Calculated properties

Q: What does DFT (r2SCAN) give for Si substituting for In (site 1 of 2) in Cu2ZnIn2S5 in P1 (1 in 8)?
A: The calculated widest band gap in the vicinity of the Fermi level is 0.404 eV and the calculated energy separation between the highest filled and lowest empty states is 0.000 eV.